- the gas-phase reaction V(NtBu)(OH)3 → V(NtBu)(OH)2 + OH: PBE0-D3(BJ) initial-state V-O bond length for the ligand that is lost 1.779 Å, summed Wiberg-Mayer bond order to the departing ligand 0.92, reciprocal of the compliance constant of the bond that breaks 377 N/m, Σq_Bader over the atoms of the leaving ligand, reactant state -0.54 e, electronic bond dissociation energy without fragment relaxation 429 kJ mol⁻¹